Simulation summary

RPBE//rev-vdW-DF2 predicts that the reaction SiH3Cl* → SiH2Cl* + H* on Co/Si-terminated CoSi(100) precovered with 1.9 (EtCp) per nm² (1.56 nm² cell) (remark: it may split as it lands) has an intrinsic activation energy of the surface step, from the adsorbed reactant of 0.41 eV. RPBE predicts that Mg replacing Ni at a (011) twin boundary in NiSi (MnP-type) (boundary loaded with 1.51 solute atoms per nm²) (remark: not checked against measurements) has a minimum E_seg with respect to an equivalent bulk NiSi site (negative if bound) of -0.72 eV. rev-vdW-DF2//r2SCAN+rVV10 predicts that the reaction N-H* + Ti(NMe2)4 → N-Ti(NMe2)3* + HNMe2 (first ligand exchange) on NH2/H-terminated GaN(10-10) (one NH2 per surface Ga, one H per surface N) (in-plane supercell area of 0.99 nm²) (remark: r2SCAN+rVV10 missed its lab check on barriers; includes a rearrangement after desorption) has an overall ΔE‡ including the desorption step (greatest rise from any state to any that follows it) of 0.82 eV. PBEsol on r2SCAN geometries gives zirconium interstitial in hydrogenated silicon nitride glass (SiN:H), 20 at.% hydrogen (charge state 0, averaged over the lowest-energy site in each cell) (remark: not checked against measurements; the glass is a bond-switching model; the guest binds to a flaw of the glass in some cells) a solution energy with respect to elemental bulk Zr of -0.64 eV and a solution energy referenced to the isolated Zr atom of -7.43 eV. r2SCAN-D4//ωB97X-D3(BJ) gives the gas-phase dissociative ionization e⁻ + InH2(NMe2) → InH2 + NMe2⁺ (rearranged) + 2 e⁻ (remark: not checked against measurements) a thermochemical onset at 0 K of 8.46 eV. r2SCAN+rVV10 on rescaled rev-vdW-DF2 geometries gives one Sc atom replacing one Si atom 5.3 Å under the Si-terminated (021) face of ZrSi2 (axes c < a < b) (remark: the same calculation in rev-vdW-DF2 missed its lab check on pure metals) an E_f(Sc_Si) with respect to solid Sc and Si of 1.57 eV. r2SCAN-D4/SMD//B3LYP-D4 gives the aqueous cleavage of the Ge-Ge bond of Ge(OH)-Ge at a corner of a ten-atom cage cut from germanium and capped with H, as on a (111) face (a cluster model of germanium) by water (extra explicit H2O: 3, medium: pure water, mechanism: associative) (remark: this method missed its lab check) a Gibbs energy change ΔG for forming the prereaction complex from the separated reactants at 25 °C of 9.2 kJ mol⁻¹, a G_rel of the 1st intermediate (adduct, T = 25 °C, referenced to separated reactants) of 115.3 kJ mol⁻¹, a Gibbs free energy of the second intermediate (bond cleaved, new group on the central atom) relative to the separated reactants at 25 °C of 126.5 kJ mol⁻¹, a relative Gibbs energy of IM3 at 25 °C (bond broken, new group bound to the center, separated reactants = 0) of 127.9 kJ mol⁻¹ and a Gibbs free energy of the product complex relative to the separated reactants at 25 °C of 26.8 kJ mol⁻¹. HSE06 predicts that Si on Al's site next to a vacancy of O in θ-Al2O3 [C2/m] (charge 0, spin 1/2, on the Al site with 4 O at a mean 1.77 Å and the O site with 3 Al at a mean 1.79 Å, about C1 symmetry, nucleus: Al with 5 O at 1.87 to 2.04 Å, with the most spin) (remark: the isotropic part lacks core polarization) has an isotropic hyperfine parameter a for ²⁷Al of 540 MHz and a b(²⁷Al) = (A∥ − A_iso)/2 of 22.9 MHz. r2SCAN predicts that an O atom (bonded to 2 Ga and 1 Zn; 3.90 Å from the defect) at an O vacancy holding two H (charge +2; as one H on metal and a hydroxyl; the missing O was bonded to 2 Ga and 1 Zn; nearest metals Ga at 1.8 Å, Ga at 2.1 Å, Zn at 2.5 Å, Ga at 2.9 Å and Ga at 3.1 Å) in amorphous gallium-zinc oxide (5:1 Ga:Zn) (remark: not checked against measurements; a learned potential made the glass; without the cell's charged background, about 0.2 eV higher per unit of positive charge; with the core hole its sign may differ) has an initial-state ΔBE(O 1s) vs. the O mean in the defect-free film of 0.40 eV and a change in the atom's initial-state O 1s binding energy on introducing the defect of 0.50 eV. r2SCAN gives a palladium dopant on a zinc site in ordered Mg0.25Zn0.75Se [P-43m, cubic] (alloy with ordered site occupancies) a distance between Pd and its nearest neighbor Se in the 0 charge state of 2.52 Å, a Pd off-site displacement, q = 0 of 0.15 Å, a distance between Pd and its nearest neighbor Se in the -1 charge state of 2.51 Å and a Pd off-site displacement, q = -1 of 0.15 Å. HSE06-D3(BJ)//r2SCAN+rVV10 predicts that the reaction Si-H* + AlMe2Cl → Si-Me* + AlHMeCl (ligand's swap with surface hydrogen) on Si(100)-(2×1):H (one H per dimer atom) (in-plane supercell area of 1.18 nm²) (remark: its k-points omit Γ, so the gap may be too wide) has an energy of the slab's lowest unoccupied state relative to the vacuum level after reaction and removal of any gas-phase product of -3.22 eV. PBEsol on r2SCAN geometries gives an additional tin atom in the amorphous Zr2Al2O7 matrix (+3 charge state, Fermi level at the middle of the gap, averaged over supercells using the most stable site in each) (remark: not checked against measurements; a learned potential made the glass) a solution energy with respect to elemental bulk Sn of 1.80 eV and a solution energy referenced to the isolated Sn atom of -1.76 eV.